optB88-vdW run on C6FI2N3O6 [C2], at 1 GPa finished: mean atomic volume = 14.9 Å³ per atom
GGA-PBEsol run on Ti4FeCo3 [P4/mmm] finished: mean atomic volume = 12.6 Å³ per atom